First-principles data

harmonic transition-state theory on RPBE//rev-vdW-DF2 predicts that the reaction IrCp(CO)* → Ir(Cp)* + CO* on Ir(211) (remark: an adsorbate's ring lies on the surface, and has nearly left its metal) has a log10(kf/s⁻¹) at 200 °C of 7.5, a log10(kf/s⁻¹) at 300 °C of 8.5 and a log10(kf/s⁻¹) at 400 °C of 9.2. harmonic transition-state theory on rev-vdW-DF2 gives the reaction cyclo[CCH(O)CH2CH2CCHCHCH2]* + O* → cyclo[CCH(O)CH2CH2CCHCHCH]* + OH* on Rh(100) (remark: this method missed its lab check on barriers) a base-10 logarithm of the per-site forward rate constant in s⁻¹ at 200 °C and unit coverages of 2.4, a base-10 logarithm of the per-site forward rate constant in s⁻¹ at 300 °C and unit coverages of 4.3, a base-10 logarithm of the per-site forward rate constant in s⁻¹ at 400 °C and unit coverages of 5.6 and a lg(k_rev/s⁻¹) at 300 °C, site-normalised, unit coverages of 1.3. harmonic transition-state theory on r2SCAN+rVV10//rev-vdW-DF2 predicts that the reaction Ru(dmbd)(CO)3* → Ru(CH3C(CH)C(CH2)CH3)(CO)3* + H* on Ru(0001) precovered with 3.8 NH per nm² (1.59 nm² cell, dmbd: 2,3-dimethylbutadiene) (remark: the same calculation in rev-vdW-DF2 missed its lab check on clean surfaces' barriers; a ligand is bound by another atom than usual; DFT didn't follow the whole path; may be too fast, as any rise to the separated fragments isn't counted) has a log10(kf/s⁻¹) at 200 °C of 9.6, a log10(kf/s⁻¹) at 300 °C of 10.4 and a log10(kf/s⁻¹) at 400 °C of 10.9. harmonic transition-state theory on RPBE//rev-vdW-DF2 predicts that the reaction (CH3)2NNH2* → N(CH3)2* + NH2* on Mo(110) precovered with 2.9 (CH3)3CN per nm² (1.75 nm² cell) (remark: may be too fast, as any rise to the separated fragments isn't counted; the reactant is unbound in this method, so this means little) has a log10(kf/s⁻¹) at 200 °C of 4.6, a log10(kf/s⁻¹) at 300 °C of 5.9 and a log10(kf/s⁻¹) at 400 °C of 6.9.